DFT results

AgRuSc2C in P4/mmm, B replacing C (B_C), substituted fraction x = 1/6
functional: DFT (r2SCAN)
cell length a: 4.591 Å
c-axis length: 3.884 Å
mean dopant-site bond length (CN = 2): 1.966 Å
ΔV/V (per-atom volumes): 0.951 %

Ag4BaAs2(001) in P42/mnm, 4.3 Å slab
functional: HISS
calculated minimum direct energy gap: 1.760 eV